Calculated properties

At the DFT-PBEsol level, Y3AgZn3Si2 (P-62m) shows a lowest ω_opt(Γ) (< 0 if imaginary) of 103.7 cm⁻¹, a basal-plane resistivity due to electron-phonon scattering at 300 K of 50.32 μΩ-cm, a phonon-limited resistivity along the c axis at 300 K of 21.56 μΩ-cm, an EPC constant λ of 0.175 and an electron mean free path λ (300 K) of 10.55 nm.
At the DFT-r2SCAN level, La₂PtGa₃ (Imm2) shows a lowest ω_opt(Γ) (< 0 if imaginary) of 55.99 cm⁻¹.
According to DFT-r2SCAN, Co₄NiPd₃Si₄ (I-42m) (using the Pt₄NiPd₃Si₄ cell parameters) (remark: doubtful) has a lowest ω_opt(Γ) (< 0 if imaginary) of 44.32 cm⁻¹.
At the DFT-r2SCAN level, KBaSrO₆I (R3) shows a lowest ω_opt(Γ) (< 0 if imaginary) of 84.06 cm⁻¹, a mean electronic dielectric constant ε∞ of 2.920, a polarization-averaged long-wavelength refractive index of 1.709 and a ne − no of -0.057.
According to DFT-r2SCAN, 6H-SiC (P63mc) (+1% biaxial strain in the (10-10) plane, other dimensions held) has a lowest ω_opt(Γ) (< 0 if imaginary) of 145.7 cm⁻¹, a mean electronic dielectric constant ε∞ of 6.663 and a polarization-averaged long-wavelength refractive index of 2.581. Experiment gives unstrained SiC (6H, P63mc) an electronic permittivity of 6.7 (300 K). Experiment gives unstrained SiC (α, 6H, P63mc) a refractive index of 2.67.
At the PET-OMat-S (machine-learned potential) level, ZrTaTi₂Ge₂ (P4mm) shows a lowest ω_opt(Γ) (< 0 if imaginary) of 99.32 cm⁻¹.
At the DFT-r2SCAN level, CsIF6 (R-3) (+2% biaxial strain in the (10-10) plane) shows a lowest ω_opt(Γ) (< 0 if imaginary) of -85.90 cm⁻¹, a mean electronic dielectric constant ε∞ of 2.288 and a polarization-averaged long-wavelength refractive index of 1.513.
According to DFT-PBEsol, Gd₂Mn₂Si₅Ge (Amm2) has a lowest ω_opt(Γ) (< 0 if imaginary) of 90.00 cm⁻¹.